DFT results

reaction Al(C2H5)2(Cp)* → Al(C2H5)2* + (Cp)* on Al-terminated Al3Ti(110)
functional: RPBE//rev-vdW-DF2
remark: this method puts whole depositions too far uphill
ΔE of reaction with adsorbates at infinite separation: -0.66 eV